First-principles data

polar orthorhombic (Pca21) Hf0.5Zr0.5O2 with N on 3.12% of the anion sites and compensating vacancies on 1.56% of the O sites, (001) film at 0% biaxial strain, one quasi-random Hf16Zr16O61N2 cell, uniform polarization reversal with oxygen crossing the cation planes, through Pbcm | r²SCAN+rVV10 (remark: not checked against measurements) | polarization switching barrier 167.8 meV per formula unit | energy of the switched state relative to the initial state, with the dopant sites unchanged 18.1 meV per formula unit | c-axis spontaneous polarization, half the polarization change on switching 67.2 μC/cm²
Zn0.67Mg0.33O in the wurtzite structure with 4.17% of its O atoms removed without charge compensation, zero external stress, single Zn32Mg16O46 SQS cell, concerted ferroelectric switching via layered hexagonal geometry | LDA (remark: not checked against measurements) | polarization switching barrier 61.5 meV per formula unit | energy of the switched state relative to the initial state, with the dopant sites unchanged -0.3 meV per formula unit | c-axis spontaneous polarization, half the polarization change on switching 85.2 μC/cm²
europium-doped HfO2 in the polar Pca2_1 phase, Eu on 6.25% of cation sites with compensating V_O on 1.56% of O sites, stress-free, one Hf30Eu2O63 SQS, homogeneous ferroelectric reversal along the tetragonal-mediated path | r²SCAN+rVV10 (remark: not checked against measurements; the tetragonal structure is distorted) | polarization switching barrier 71.1 meV per formula unit | energy of the switched state relative to the initial state, with the dopant sites unchanged 26.5 meV per formula unit | c-axis spontaneous polarization, half the polarization change on switching 49.0 μC/cm²
Hf0.5Zr0.5O2 (polar orthorhombic, Pca2_1) co-doped with Al on 6.25% and Gd on 6.25% of cation sites, with charge-compensating vacancies on 3.12% of the O sublattice, unstressed, one Hf14Zr14Al2Gd2O62 SQS, uniform polarization inversion, SA-type oxygen displacement across the cation planes, Pbcm structure on the path | r²SCAN (remark: not checked against measurements) | polarization switching barrier 161.6 meV per formula unit | energy of the switched state relative to the initial state, with the dopant sites unchanged 5.8 meV per formula unit | c-axis spontaneous polarization, half the polarization change on switching 79.0 μC/cm²
gadolinium-doped ZrO2 in the polar Pca2_1 phase, Gd on 12.5% of cation sites with compensating V_O on 3.12% of O sites, (001) epitaxial film, +2% biaxial strain, alloy modeled by one Zr28Gd4O62 SQS, polarization reversal of 32 formula units along the lowest path found without constraints | r²SCAN (remark: not checked against measurements; a more distorted form of the stress-free polar phase is lower) | polarization switching barrier 16.3 meV per formula unit
Zn-Zr co-doped wurtzite GaN with 16.7% Zn and 16.7% Zr on the cation sites, (0001)-oriented film at -2% epitaxial strain, biaxial, one Ga32Zn8Zr8N48 special quasirandom structure, uniform switching through the hexagonal layered (h-BN-type) phase | r²SCAN+rVV10 (remark: not checked against measurements) | polarization switching barrier 460.6 meV per formula unit | energy of the switched state relative to the initial state, with the dopant sites unchanged -4.0 meV per formula unit | c-axis spontaneous polarization, half the polarization change on switching 131.2 μC/cm²
La,F-codoped polar orthorhombic ZrO2 (Pca2₁) with La on 6.25% of cation sites and F on 3.12% of anion sites, cell relaxed to zero stress, single Zr30La2O62F2 SQS, lowest-energy polarization inversion path found with no imposed uniformity, 32 f.u. | r²SCAN (remark: not checked against measurements; its saddle is one of uniform reversal) | polarization switching barrier 34.7 meV per formula unit
Sn-doped polar orthorhombic ZrO2 (Pca2₁) with Sn on 6.25% of cation sites, (111) thin film, in-plane biaxial strain +2%, one Zr30Sn2O64 quasirandom supercell, homogeneous ferroelectric switching with the path passing through the tetragonal polymorph | r²SCAN (remark: not checked against measurements) | polarization switching barrier 31.4 meV per formula unit | energy of the switched state relative to the initial state, with the dopant sites unchanged 8.0 meV per formula unit | c-axis spontaneous polarization, half the polarization change on switching 40.7 μC/cm²
La-substituted polar orthorhombic HfO2 with La on 6.25% of cation sites, having compensating vacancies on 1.56% and uncompensated vacancies on 1.56% of its O sites, unstressed, one Hf30La2O62 SQS, uniform polarization inversion, SA-type oxygen displacement across the cation planes, Pbcm structure on the path | GGA-PBEsol (remark: not checked against measurements; an electronic state is unsure; a structure wasn't relaxed in its final electronic state; sensitive to the k-mesh or electronic state) | polarization switching barrier 139.5 meV per formula unit | energy of the switched state relative to the initial state, with the dopant sites unchanged -0.4 meV per formula unit
Zn-Sn co-doped wurtzite GaN with 16.7% Zn and 16.7% Sn on the cation sites, cell relaxed to zero stress, single Ga32Zn8Sn8N48 SQS, lowest-energy polarization inversion path found with no imposed uniformity, 48 f.u. | HSE06 on r²SCAN+rVV10 geometries (remark: not checked against measurements) | polarization switching barrier 89.3 meV per formula unit
Sc,H-codoped polar orthorhombic ZrO2 (Pca2₁) with Sc on 3.12% of cation sites and H on 1.56% of anion sites, cell relaxed to zero stress, single Zr31ScO63H SQS, lowest-energy polarization inversion path found with no imposed uniformity, 32 f.u. | r²SCAN (remark: not checked against measurements; its saddle is one of uniform reversal) | polarization switching barrier 40.0 meV per formula unit
polar orthorhombic (Pca21) HfO2 with Gd on 12.5% of the cation sites and compensating vacancies on 3.12% of the O sites, (001) film at -2% biaxial strain, one quasi-random Hf28Gd4O62 cell, lowest unconstrained path found for polarization reversal in 32 formula units | HSE06 on r²SCAN+rVV10 geometries (remark: not checked against measurements; the saddle is unconfirmed) | polarization switching barrier 40.1 meV per formula unit
barium-doped Hf0.5Zr0.5O2 in the polar Pca2_1 phase, Ba on 3.12% of cation sites with compensating V_O on 1.56% of O sites, (001) epitaxial film, -1% biaxial strain, alloy modeled by one Zr16Hf15BaO63 SQS, polarization reversal of 32 formula units along the lowest path found without constraints | LDA (remark: not checked against measurements) | polarization switching barrier 33.0 meV per formula unit
polar orthorhombic (Pca21) HfO2 with Be on 3.12% of the cation sites and compensating vacancies on 1.56% of the O sites, (001) film at +2% biaxial strain, one quasi-random Hf31BeO63 cell, lowest unconstrained path found for polarization reversal in 32 formula units | GGA-PBEsol (remark: not checked against measurements; the path passes a structure below both polar states) | polarization switching barrier 18.2 meV per formula unit
wurtzite AlN with In on 4.17% of the cation sites and Lu on 4.17% of the cation sites, stress-free, one quasi-random Al44In2Lu2N48 cell, uniform polarization reversal through the layered hexagonal structure | r²SCAN (remark: not checked against measurements) | polarization switching barrier 243.8 meV per formula unit | energy of the switched state relative to the initial state, with the dopant sites unchanged 2.1 meV per formula unit | c-axis spontaneous polarization, half the polarization change on switching 130.2 μC/cm²
Mg-Zr co-doped wurtzite AlN with 16.7% Mg and 16.7% Zr on the cation sites, (0001)-oriented film at -3% epitaxial strain, biaxial, one Al32Mg8Zr8N48 special quasirandom structure, uniform switching through the hexagonal layered (h-BN-type) phase | LDA (remark: not checked against measurements) | polarization switching barrier 442.8 meV per formula unit | energy of the switched state relative to the initial state, with the dopant sites unchanged -5.2 meV per formula unit | c-axis spontaneous polarization, half the polarization change on switching 133.7 μC/cm²